Calculated properties

Within r²SCAN, Cs2Sn2STe2 in C2/m is found to have a formation enthalpy of -0.77 eV atom⁻¹.
Within r²SCAN, intermetallic ScIr2Ga in Fm-3m is found to have a bulk elastic modulus of 213 GPa.
Within SCAN+rVV10, the tin platinum selenide SnPtSe4 in C2/m is found to have a formation enthalpy of -0.45 eV atom⁻¹.
Within HSE, the magnesium vanadium oxide Mg2V3O8 in C2/m (+3% biaxial strain in the (001) plane) is found to have a calculated bandgap energy of 2.06 eV.
the indium aluminum gallium selenide In2AlGaSe6 in P1 (+2.25% uniaxial strain along [001]) was studied in GLLB-SC, where its calculated E_g (direct) equals 2.249 eV.
intermetallic VCr7 in I4/mmm was studied in GGA-PBEsol (remark: without LO-TO splitting), where its ω_max(Γ) equals 350 cm-1.
intermetallic Mg4RhPd2Ag in R-3m (+1.5% biaxial strain in the (11-20) plane) was studied in GGA-PBEsol, where its calculated bandgap energy equals 0.00 eV.
the beryllium mercury zinc telluride BeHg2ZnTe4 in R3m was studied in MACE-MPA-0 (machine-learned potential), where its atomic volume equals 31.4 Å³ per atom.
Within r²SCAN, intermetallic SrCaPt6Al4 in P6/mmm is found to have a formation enthalpy of -1.12 eV atom⁻¹.
Within HSE, intermetallic Co2Ti3Al3 in Pmmm (on the lattice of Co2Cu3Al3) is found to have a calculated bandgap energy of 0.00 eV.
Within vdW-DF-C09, FeC6Ge2N6 in P-3 (at 2 GPa) (remark: doubtful: the cells may differ in a second way, such as a distortion that only some of them made, so their differences needn't come from the stated change) is found to have a calculated E_g (direct) of 3.795 eV.
BiS2 in C2/m was studied in HSE, where its shortest S nearest-neighbour distance equals 2.049 Å and its longest S bond length in the first coordination shell equals 2.821 Å.